First-principles data

When the (001) surface plane of monoclinic VNiGe (No. 11) (13.4 Å thick layer) is calculated with LDA (remark: doubtful: it includes the strain energy of another functional's geometry), the surface energy is 2.71 J/m².
When neutral Sn on the Si site (SnSi) (next to 1 Ge and 3 Sn) in monoclinic Sn3Ge5Si4 (No. 8) (36 atoms per supercell, pure elements as reference) is calculated with r2SCAN, the formation energy is 0.35 eV.
We ran HSE06 on the (0001) surface plane of rhombohedral magnesium orthovanadate (Mg3V2O8) (No. 166) (13.7 Å thick layer) and found that its calculated smallest direct gap is 2.937 eV. In experiments on bulk Mg3V2O8 (Cmce), the optical gap is 3.85 eV (fundamental absorption boundary, optical absorption).
We ran WC on the (10-10) surface of YAgSn (P63mc) (12.1 Å film) and found that its calculated band gap is 0.00 eV.
When Bi substituting for Ge (next to 2 Ge, 5 Hf and 4 Mo) in Hf5Mo5Ge6 (P321) (1 in 12) is calculated with r2SCAN+SOC (remark: doubtful: it includes the strain energy of another functional's geometry), the substitution energy is 2.64 eV.
When the (110) surface plane of orthorhombic Zr2Pt3Si4 (No. 64) (10.1 Å thick layer) is calculated with r2SCAN, the surface energy is 1.44 J/m².
When a film, in (0001) orientation, of gadolinium sesquioxide (Gd2O3) (about 12 Å thick, with sulfur in place of the outermost oxygen) is calculated with LDA (VWN), the net magnetic moment is 2.80 μB per atom.
We ran PBEsol on the (001) surface plane of cubic SrRhAs (No. 198) (6.5 Å thick layer) and found that its work function is 3.30 eV.
We ran PBEsol on orthorhombic Mn6Fe5Ge (No. 65) and found that its density of states within about 0.4 eV of the Fermi level is 1.207 states/eV per atom and its spin polarisation near the Fermi level is 40.54 %.
We ran PBEsol+DMFT on Fe4Co3 (I4/mmm) and found that its largest lasting moment of a d shell in the paramagnet is 2.389 μB and its largest instantaneous moment of a d shell is 2.665 μB.
When a neutral O interstitial (O_i) in tetragonal La2Ir4CuSi3 (No. 115) (30 atoms per supercell, pure elements as reference) is calculated with r2SCAN, the formation energy is -2.28 eV.
When the neutral Rh vacancy (VRh) (site 1 of 4) in monoclinic MgY3Rh8 (No. 8) (36 atoms per supercell, pure elements as reference) is calculated with r2SCAN, the formation energy is 1.92 eV.
We ran r2SCAN+D3(BJ)-ATM on Zn replacing Al (ZnAl) (site 2 of 2) in rhombohedral Ga3Al4N7 (No. 166) (dopant: Zn, 25%) (remark: doubtful: the moment doesn't fit the electron count, so bands are partly filled on this k-mesh) and found that its net spin moment of the cell is 0.840 μB and its largest spin moment on one atom is 0.359 μB.
We ran r2SCAN on tetragonal CaZn2GaSi (No. 119) and found that its lattice constant a is 4.059 Å, its lattice constant c is 11.06 Å, its density is 4.893 g/cm³, its mean distance to the nearest neighbour is 2.618 Å and its shortest distance between two atoms is 2.434 Å.
When neutral Pt on the Bi site (PtBi) in tetragonal Pt5SiBi (No. 123) (28-atom simulation cell) is calculated with rMS-RPBEl (remark: doubtful: the average over energy may be far from the value at the Fermi level itself, and can even change the other way), the density of states within about 0.4 eV of the Fermi level is 0.499 states/eV per atom.
We ran LDA on neutral Al on the Cu site (AlCu) (site 4 of 4) in triclinic Cu4Ga3AlSe8 (No. 1) (32-atom simulation cell) and found that its calculated gap between filled and empty levels is 0.000 eV.
We ran HISS+SOC on the (001) surface plane of orthorhombic Cs2PdH2 (No. 58) (13.6 Å thick layer) and found that its electron affinity is 0.99 eV.
When a neutral Pd vacancy in Ca2Pd6Sn (P-3) (27-atom cell) is calculated with r2SCAN, the mean outward shift of the defect site's first shell of neighbours is -0.030 Å and the largest shift of a host atom is 0.134 Å.
When La4Pt3Zn (Pmm2) is calculated with PBEsol, the density of states within about 0.4 eV of the Fermi level is 0.804 states/eV per atom.
We ran HSE06 on a film, in (100) orientation, of CaMn2NP (ca. 7 Å thick, in the ordered crystal's own setting, outermost Mn sites occupied by Fe) (remark: doubtful) and found that its work function is 3.50 eV.
When the (100) surface plane of tetragonal Pd7CuAs2 (No. 139) (5.9 Å thick layer) is calculated with optB88-vdW (remark: doubtful: it includes the strain energy of another functional's geometry), the surface energy is 1.31 J/m².
When the (11-20) surface plane of rhombohedral CaMgAu2 (No. 166) (7.0 Å thick layer) is calculated with PBEsol, the density of states within about 0.2 eV of the Fermi level is 0.404 states/eV per atom.
We ran PBEsol on a (100) film of TiNiSi2 (about 11 Å thick (on the ordered crystal's own axes), with Hf for the outermost Ti) and found that its mean distance to the nearest neighbour is 2.409 Å, its height between the outermost atoms is 9.177 Å and its distance from a replaced site to the nearest atom of the rest of the film is 2.667 Å.
When the (010) surface plane of orthorhombic Cr5Fe3 (No. 65) (5.9 Å thick layer) is calculated with r2SCAN (remark: doubtful), the work function is 4.76 eV.
When Ga replacing Au (GaAu) in orthorhombic YAuAl (No. 62) (site fraction 1/8) is calculated with r2SCAN+SOC (remark: doubtful: it includes the strain energy of another functional's geometry), the substitution energy is 0.75 eV.
We ran r2SCAN on a neutral H interstitial (H_i) in orthorhombic Mn2Zn5Ga (No. 55) (32-atom simulation cell) and found that its largest shift of a host atom is 0.135 Å.
When Br substituting for S (3-fold site) in TlCuHfS3 (Cmcm) (1 in 18) is calculated with HSE06, the calculated gap between filled and empty levels is 0.000 eV.
We ran HSE12 on Mg5BeNiO8 (Immm) and found that its calculated band gap is 3.79 eV.
We ran PET-OMat-S (machine-learned potential) on a neutral C interstitial (C_i) in rhombohedral Ti4CrCN4 (No. 160) (40 atoms per supercell, pure elements as reference) and found that its formation energy is 5.09 eV.
When Br replacing S (BrS) in Th3P4-type La3S4 (site fraction 1/16) is calculated with r2SCAN, the lattice constant a is 8.794 Å, the mean distance from the doped site to its 9 nearest neighbours is 3.248 Å and the change in volume per atom is 1.211 %.
When TaRuRhGa (I-4m2) is calculated with HISS, the density of states within about 0.2 eV of the Fermi level is 0.207 states/eV per atom and the mean Fermi velocity is 8.340 10⁵ m/s.
When the (10-11) surface of hcp Ru (P63/mmc) (8.2 Å film) is calculated with LDA, the density of states within about 0.2 eV of the Fermi level is 1.146 states/eV per atom.